Computed values

formula  symmetry  system  functional  remark  result  measured
Zn2SSe  P3m1  -  vdW-DF-C09  -  electron effective mass 0.13 m₀  -
Pb2GaNbO6  P4/mmm  -  PBE  -  enthalpy of formation -1.85 eV atom⁻¹  -
Mn2SiO4  Fd-3m  -  rigid-ion Morse (force field)  not the ground state  polycrystalline longitudinal elastic wave velocity vl 7.550 km/s; vt (polycrystal) 4.218 km/s; elastic-constant Debye temperature TD 637.2 K  Mn2SiO4 (Pnma): transverse speed of sound = 3.634 km/s (300 K, isotropic average, from elastic constants), Debye temperature = 535 K (300 K, from elastic constants); Mn2SiO4 (olivine, Pnma): longitudinal speed of sound = 6.988 km/s (single crystal, 298 K, Hill average of single-crystal constants, resonance)
Pb3HfTi2O9  P4/mmm  -  r2SCAN  -  enthalpy of formation -2.57 eV atom⁻¹  -
monoclinic ordered Sn0.75Ge0.25O2  P2, No. 3  +2% axial strain along [010] at fixed cross-section  HSE06@PBE  -  computed Eg (direct) 2.821 eV  -
trigonal As2In3P  P3m1, No. 156  ε_[0001] = +1%, uniaxial  PBE  -  strain energy per atom 0.774 meV atom⁻¹; uniaxial normal stress (compression negative) 0.873 GPa  -
cubic Cr2F6KTl  Fm-3m, No. 225  -  PBEsol  -  maximum local spin moment 3.686 μ_B  -
HfZrO4  Pmmn  +0.75% biaxial strain in the (001) plane  r2SCAN  -  maximum distance from O to its first-shell neighbors 2.078 Å; out-of-plane strain normal to (001) -0.304 %  -
HfTaNb2C4  C2/m  -1% biaxial strain in the (001) plane  PBE  -  DOS within ~0.2 eV of EF 0.309 states/eV per atom  -
trigonal GeSe6Sn2  P-31m, No. 162  (0001) in-plane biaxial strain of -1.2%  MACE-MPA-0+D3(BJ) (machine-learned potential)  -  mean atomic volume 24.1 Å^3/atom  -
Pt2S2SeSnTe3  -  freestanding sheet, uniaxial ε = +1.2% along the shortest lattice translation  r2SCAN+rVV10  -  electron effective mass 1.12 m₀  -
trigonal LaLu2O6Sc  P3m1, No. 156  -  HSEsol  -  computed Eg (direct) 5.392 eV  -